DFT results

InGaZnO<sub>4</sub> quenched into the amorphous state at 270 K ps⁻¹, O atom (bonded to 1 In, 2 Ga and 1 Zn; 2.40 Å from the defect) at an O vacancy (charge +2; the missing O was bonded to 1 Ga and 2 Zn; nearest metals Ga at 2.0 Å, Ga at 3.0 Å, Zn at 3.0 Å, Zn at 3.0 Å and Ga at 3.1 Å) / LAK on r2SCAN geometries (remark: such values missed their lab check; a learned potential made the glass; includes a lasting rearrangement of the glass) / ¹⁷O quadrupole coupling constant (C_Q) -3.82 MHz
amorphous In-Ga mixed oxide with a molar In-to-Ga ratio of 1:1, O atom (bonded to 1 In and 2 Ga; 3.83 Å from the defect) at interstitial H (charge +1; as a hydroxyl; nearest metals In at 2.7 Å, In at 2.7 Å, Ga at 2.8 Å, In at 2.8 Å and In at 2.9 Å) / DFT-r2SCAN (remark: such values missed their lab check; a learned potential made the glass; includes a lasting rearrangement of the glass) / ¹⁷O quadrupole coupling constant (C_Q) 5.00 MHz / η (EFG) 0.42